formula & symmetry & system & method & remark & result \\
\hline
V_O near the a-Al$_{2}$O$_{3}$/bixbyite-In$_{2}$O$_{3}$(001) interface & - & 0.0 Å into the bixbyite In2O3 from interface 1, at a site bonded to 1 Al + 2 In & hybrid DFT (HSE06) & one site in one model; not converged with the cell's size; this method missed its lab check; includes rebonding & mass-weighted displacement ΔQ between the charge states (+2/0) 15.4 amu^½ Å \\
monoclinic hafnium(IV) oxide & P2$_{1}$/c, no. 14 & Rh on the Hf site, spin state with total moment 1 μB for defect charge -2 and 0 μB for defect charge -3, metastable form of the defect at charge -2 & hybrid DFT (HSE06) & - & mass-weighted displacement ΔQ between the charge states (-2/-3) 2.77 amu^½ Å; largest displacement of an atom between the charge states (-2/-3) 0.21 Å \\
beta-Si3N4 & P63/m & C on Si's site next to interstitial H, net spin 1 μB at charge -2 and 0 μB at charge -3, in a metastable form at charge -2 & DFT (r2SCAN) & one charge is never the lowest (negative U) & mass-weighted displacement ΔQ between the charge states (-2/-3) 4.18 amu^½ Å; largest displacement of an atom between the charge states (-2/-3) 0.49 Å \\
monoclinic ZrO2 & P21/c & vacancy of Zr, net spin 0 μB at charge 0 and 1 μB at charge -1 & DD-r2SCAN & - & mass-weighted displacement ΔQ between the charge states (0/-1) 5.08 amu^½ Å; largest displacement of an atom between the charge states (0/-1) 0.82 Å \\
monoclinic gallium sesquioxide & - & N on the O site, O site type: 4 × Ga at mean 2.01 Å, spin polarization 1 μB at q = 0 and 0 μB at q = -1, metastable minimum used for q = 0 & DD-r2SCAN & - & mass-weighted displacement ΔQ between the charge states (0/-1) 3.24 amu^½ Å; largest displacement of an atom between the charge states (0/-1) 0.25 Å \\
4H-carborundum & - & Ti in an interstitial position, total magnetization (μB): 3 for q = +1, 2 for q = 0 & DD-r2SCAN & the spin is unsure & mass-weighted displacement ΔQ between the charge states (+1/0) 0.77 amu^½ Å; largest displacement of an atom between the charge states (+1/0) 0.07 Å \\
InGaZnO$_{4}$ (indium gallium zinc oxide) & P2/m, no. 10 & N on the O site, ordered cation arrangement, at the O site with 2 Ga and 2 Zn nearest neighbours, mean distance 1.99 Å, net magnetization 2 μB in charge state +1 and 1 μB in charge state 0, metastable structure in charge state 0 & DFT (r2SCAN) & one charge is never the lowest (negative U) & mass-weighted displacement ΔQ between the charge states (+1/0) 1.64 amu^½ Å; largest displacement of an atom between the charge states (+1/0) 0.11 Å \\
diamond cubic Si & Fd-3m & Ag on Si's site next to interstitial H, net spin 1 μB at charge +1 and 2 μB at charge 0 & DD-r2SCAN & the spin is unsure & mass-weighted displacement ΔQ between the charge states (+1/0) 2.05 amu^½ Å; largest displacement of an atom between the charge states (+1/0) 0.14 Å \\
C & Fd-3m & Ru on C's site, net spin 0 μB at charge 0 and 1 μB at charge -1 & HISS & - & mass-weighted displacement ΔQ between the charge states (0/-1) 1.60 amu^½ Å; largest displacement of an atom between the charge states (0/-1) 0.15 Å \\
low quartz (silicon(IV) oxide) & - & Au in an interstitial position, total magnetization (μB): 0 for q = +1, 1 for q = 0 & DFT (r2SCAN) & one charge is never the lowest (negative U) & mass-weighted displacement ΔQ between the charge states (+1/0) 7.31 amu^½ Å; largest displacement of an atom between the charge states (+1/0) 0.45 Å \\
HfZrO4 & Pc & Pt on Hf's site, net spin 1 μB at charge -1 and 0 μB at charge -2, in a metastable form at charge -1 & hybrid DFT (HSE06) & - & mass-weighted displacement ΔQ between the charge states (-1/-2) 2.92 amu^½ Å; largest displacement of an atom between the charge states (-1/-2) 0.44 Å \\
wurtzite gallium mononitride & P6$_{3}$mc, no. 186 & Ge on the Ga site paired with H in an interstitial position, spin state with total moment 1 μB for defect charge +1 and 0 μB for defect charge 0, metastable form of the defect at charge +1 & HISS & one charge is never the lowest (negative U); the pair isn't bound at some charges & mass-weighted displacement ΔQ between the charge states (+1/0) 2.34 amu^½ Å; largest displacement of an atom between the charge states (+1/0) 0.31 Å \\